Computed values

At the optB88-vdW level, RuCo2NiSi8 (Cmmm) (remark: doubtful: it includes the strain energy of another functional's geometry) shows a formation energy of -0.27 eV per atom.
At the PW91 level, PtNiSiGe (P2$_1$) (remark: doubtful: it includes the strain energy of another functional's geometry) shows a formation energy of -0.37 eV per atom.